First-principles data

AM05 predicts that WGa12 [Im-3] has an enthalpy of formation of -0.04 eV atom⁻¹.